First-principles data

Q: What does ωB97M-V//PBE0-D3(BJ) give for the gas-phase reaction Ir(allyl)(CO)2 + NH3 → Ir(NH2)(CO)2 + propene (remark: not checked against measurements)?
A: The heat of reaction at 298 K (ΔH, negative if exothermic) is 80.8 kJ mol⁻¹, the Gibbs free energy of reaction at 298 K and 1 bar is 72 kJ mol⁻¹, the Gibbs free energy of reaction at 500 K and 1 bar is 64 kJ mol⁻¹ and the Gibbs free energy of reaction at 700 K and 1 bar is 57 kJ mol⁻¹.

Q: What does ωB97M(2)//PBE0-D3(BJ) give for the gas-phase reaction GeH3(OiPr) → GeH4 + Me2CO (remark: not checked against measurements)?
A: The heat of reaction at 298 K (ΔH, negative if exothermic) is 66.0 kJ mol⁻¹.

Q: What does r2SCAN-D4//ωB97X-D3(BJ) give for SiH<sub>2</sub>Cl<sub>2</sub> oxidative addition to [Ru(dmbd)(CO)<sub>2</sub>] forming [Ru(SiH<sub>2</sub>Cl)(dmbd)Cl(CO)<sub>2</sub>] in the gas phase (dmbd: 2,3-dimethylbutadiene) (remark: the same calculation in ωB97M-V missed its lab check on transition metals' reaction enthalpies)?
A: The heat of reaction ΔH at 298 K is -59.4 kJ mol⁻¹.

Task: estimate the ωB97M(2)//PBE0-D3(BJ) result for the gas-phase reaction Si(OiPr)4 + HF → SiF(OiPr)3 + iPrOH (remark: not checked against measurements).
Answer: heat of reaction at 298 K (ΔH, negative if exothermic) -29.2 kJ mol⁻¹

Q: What does r2SCAN+rVV10//PBE0-D3(BJ) give for the gas-phase reaction ZrCp2Cl2 → ZrCp2Cl + Cl (remark: not checked against measurements)?
A: The ΔH<sub>rxn</sub> at 298 K is 428.1 kJ mol⁻¹.

Task: estimate the ωB97M-V//PBE0-D3(BJ) result for the gas-phase reaction Al(dmap)(CH3)2 → Al(CH3)2 + dmap (dmap: 1-dimethylamino-2-propoxide) (remark: not checked against measurements).
Answer: ΔH<sub>rxn</sub> at 298 K 584.8 kJ mol⁻¹

Q: What does CCSD(T)//ωB97X-D3(BJ) give for the bimolecular gas-phase addition step CH<sub>4</sub> + MoO<sub>2</sub>Br<sub>2</sub> → Mo(CH<sub>3</sub>O)(OH)Br<sub>2</sub> (remark: not checked against measurements)?
A: The heat of reaction ΔH at 298 K is 142.2 kJ mol⁻¹.

Q: What does r2SCAN-D4//PBE0-D3(BJ) give for the gas-phase reaction ZrCl3(NMe2) → ZrHCl3 + MeN=CH2 (remark: not checked against measurements)?
A: The heat of reaction at 298 K (ΔH, negative if exothermic) is 241.5 kJ mol⁻¹.

Q: What does ωB97M-V//PBE0-D3(BJ) give for the gas-phase reaction CH2CHCHCH2 → CH2CHCHCH + H (remark: not checked against measurements)?
A: The ΔH<sub>rxn</sub> at 298 K is 468.3 kJ mol⁻¹.

Task: estimate the optB88-vdW//PBE0-D3(BJ) result for the gas-phase reaction cyclo[C(CCH2)CHCHCHCH] → cyclo[C(CCH)CHCHCHCH] + H.
Answer: ΔH<sub>rxn</sub> at 298 K 345.6 kJ mol⁻¹

Q: What does RPBE//PBE0-D3(BJ) give for the gas-phase reaction Rh(CH2CHCH2)3 → Rh(CH2CHCH2)2 + CH2CHCH2 (remark: not checked against measurements)?
A: The ΔH<sub>rxn</sub> at 298 K is 158.2 kJ mol⁻¹.

Q: What does ωB97M(2)//PBE0-D3(BJ) give for the gas-phase reaction Ru(EtCp)(dmpd) + NH3 → Ru(dmpd)(NH2) + EtCpH (dmpd: 2,4-dimethylpentadienyl) (remark: not checked against measurements)?
A: The heat of reaction at 298 K (ΔH, negative if exothermic) is 274.1 kJ mol⁻¹.